Pt3PdSi2 (Amm2, No. 38), biaxially strained by -1% in the (010) plane by WC -> density of states within about 0.4 eV of the Fermi level 0.181 states/eV per atom
niobium monophosphide (NbP) (P63/mmc, No. 194), input structure: wurtzite (B4) by r2SCAN (remark: doubtful: it includes the strain energy of another functional's geometry) -> formation energy -0.70 eV/atom
CdZnSe2 (P-4m2) by PBE (remark: without LO-TO splitting) -> highest zone-center phonon 185 cm-1
GaAl5N6 (Amm2, No. 38) by PET-MAD-S 1.6 (machine-learned potential) (remark: without LO-TO splitting) -> highest zone-center phonon 834 cm-1
SnSi4C5 (I-4m2) by PBE -> electron effective mass 0.30 m_e
ZnSiN2 (R3m), -1.2% biaxial strain in the (0001) plane by LDA -> energy relative to the unstrained cell 3.985 meV/atom, mean in-plane stress, positive in tension -5.315 GPa
La4InSnPb4 (P4/m, No. 83) by PBE (remark: doubtful: the cell is unstable against strain in DFT) -> elastic constant C11 30.31 GPa, elastic constant C12 69.43 GPa, elastic constant C13 37.21 GPa, elastic constant C33 80.20 GPa, elastic constant C44 26.43 GPa
RuWO5 (I4mm) by LDA -> density of states within about 0.2 eV of the Fermi level 0.728 states/eV per atom, largest spin moment on one atom 0.004 μB
lanthanum orthoniobate (LaNbO4) (P-4m2, No. 115), using the YNbO4 cell parameters by PBEsol -> hole mass (harmonic mean over directions) 1.173 m_e
SnPbSi2O8 (Imm2, No. 44), pressure: 5 GPa by PET-OMat-S (machine-learned potential) -> volume 10.5 Å³/atom
LiAuB2C2 (P-3m1, No. 164) by LDA (VWN) -> calculated band gap 0.00 eV
Ta2AgAl (Pmmm, No. 47) by PBEsol -> formation energy 0.02 eV/atom
PdSe (P63/mmc), +2% uniaxial strain along [0001] by SCAN -> mean Fermi velocity 4.380 10⁵ m/s
ordered Cd0.5Zn0.5S (P-4m2, No. 115) by PBEsol+U (remark: without LO-TO splitting) -> highest zone-center phonon 305 cm-1
FeSi-type ruthenium monosilicide (P213, No. 198), biaxially strained by -0.75% in the (001) plane by PBEsol -> energy relative to the unstrained cell 1.457 meV/atom, mean in-plane stress, positive in tension -2.387 GPa
MoNbTi2O8 (C2/m), -3% biaxial strain in the (010) plane by PBE -> magnetic moment 0.20 μB/atom
Sc4In3N7 (R-3m, No. 166), R-3m site ordering, fraction of unlike pairs = 43% by WC -> hole mass (harmonic mean over directions) 0.424 m_e, energy relative to the R3m order 9.388 meV/atom
VTaO4 (I41md, No. 109) by HSE06 -> largest spin moment on one atom 1.855 μB
ordered Hf0.25Zr0.25Ti0.5Si (Pmmm, No. 47), pressure: 12 GPa by PBEsol -> volume 14.5 Å³/atom
RuIr3O8 (R-3, No. 148), biaxially strained by -2.4% in the (0001) plane by PBE -> energy relative to the unstrained cell 21.68 meV/atom, mean in-plane stress, positive in tension -14.97 GPa
γ-CuBr (F-43m) by GW (G₀W₀@LDA) -> calculated smallest direct gap 1.379 eV [experiment: band gap = 3.0 eV]
La2MnAlO6 (P4/mmm), at 8 GPa by r2SCAN -> calculated band gap 0.00 eV
Ga2Al4PAs5 (P3m1) by MACE-MPA-0 (machine-learned potential) -> elastic constant C44 28.41 GPa, Poisson's ratio (Hill average) 0.311, Vickers hardness (empirical estimate) 5.191 GPa, longitudinal speed of sound in a polycrystal 5.659 km/s, transverse speed of sound in a polycrystal 2.964 km/s, elastic Debye temperature 346.6 K
Mg3Zn2O5 (R-3m) by PBEsol -> hole mass (harmonic mean over directions) 1.087 m_e
ordered Zr0.5Ti0.5N (P-6m2, No. 187), P-6m2 starting geometry by WC -> density of states within about 0.2 eV of the Fermi level 0.287 states/eV per atom
CSi3 (P3m1, No. 156) by GFN1-xTB (tight binding) (remark: without LO-TO splitting) -> highest zone-center phonon 631 cm-1
α-lithium aluminium oxide by PBE+D3(BJ) -> electron effective mass 0.51 m_e
MoGeSi (Cmcm, No. 63) by WC (remark: doubtful) -> density of states within about 0.2 eV of the Fermi level 0.139 states/eV per atom
LiCuO (I4/mmm, No. 139), +2.25% [110]/[001] shear strain by PBE -> hole mass (harmonic mean over directions) 3.129 m_e, energy relative to the unstrained cell 0.439 meV/atom, shear stress 0.523 GPa
Ti2Ru4IrAl3 (P4mm, No. 99), biaxially strained by -2.4% in the (001) plane by SevenNet-0 (machine-learned potential) -> volume 13.8 Å³/atom
Ga3ScO6 (R3, No. 146) by GFN1-xTB (tight binding) (remark: without LO-TO splitting) -> highest zone-center phonon 591 cm-1
CaFeF4 (I4/mcm, No. 140) by PBE -> largest spin moment on one atom 3.845 μB